Calculated properties

r2SCAN run on V3FeMn2Ge2N2 in Fmm2 (remark: doubtful: it includes the strain energy of another functional's geometry) finished: alloy formation enthalpy from the I4/mcm parent compounds Fe2MnGeN and V2MnGeN = 1.664 meV/atom
r2SCAN run on VFeMnGeN in Fmmm (remark: doubtful: it includes the strain energy of another functional's geometry) finished: alloy formation enthalpy from the I4/mcm parent compounds Fe2MnGeN and V2MnGeN = -42.09 meV/atom